| crystal | space group | case | functional | remark | result | measured |
|---|---|---|---|---|---|---|
| intermetallic Pd₈Cu₃ | C2/m | - | SevenNet-0 (machine-learned potential) | - | K_0 162 GPa | - |
| CrNi6Ge | P4/mmm | - | MACE-MPA-0 (machine-learned potential) | - | volume 11.3 Å³/atom | - |
| chromium palladium telluride (Cr₂PdTe₆) | P-31m | at 8 GPa | LDA | - | DOS near E_F (about ±0.2 eV) 0.420 states/eV per atom; degree of spin polarisation around E_F 35.76 %; largest local magnetic moment (spin contribution) 2.419 μ_B | - |
| ruthenium cobalt nickel silicide (RuCoNiSi₆) | Imm2 | - | r²SCAN+rVV10 | doubtful: it includes the strain energy of another functional's geometry | formation energy per atom -0.38 eV atom⁻¹ | - |
| tungsten titanium oxide (WTi₃O₈) | Immm | -2.4% biaxial strain in the (001) plane | r²SCAN | - | volume 10.4 Å³/atom | - |
| Sc3TiPd4 | I4/mmm | - | PET-MAD-S 1.6 (machine-learned potential) | - | K_0 110 GPa | - |
| PbMg₅SSe₅ | R3 | - | PET-OMAD-S (machine-learned potential) | - | elastic constant C44 13.02 GPa; Hill-averaged Poisson ratio 0.381; longitudinal wave velocity of the polycrystalline aggregate 3.739 km s⁻¹; v_t (polycrystal) 1.639 km s⁻¹; Debye temperature from elastic wave velocities 183.4 K | - |
| Mn2RuGa | P4/mmm | - | LDA | - | net spin moment 0.00 μ_B/atom | Mn2RuGa (C1b, F-43m): saturation moment per atom 0.1 μB (cubic film) |
| intermetallic La₂Rh₄CoBi₃ | P-4m2 | - | PBEsol | without LO-TO splitting | highest Γ-point phonon frequency 226 1/cm | - |
| Hf₂CSb | P6₃/mmc | - | vdW-DF-cx | - | DOS near E_F (about ±0.2 eV) 0.456 states/eV per atom | - |
| AsSe2 | R-3m | on the lattice of SbSe2 | r²SCAN+D3(BJ) | - | DOS near E_F (about ±0.2 eV) 0.704 states/eV per atom | - |
| Cr₂MnGeS₆ | R3 | R3 order with 38% unlike pairs | HSE06 | - | largest local magnetic moment (spin contribution) 4.434 μ_B | - |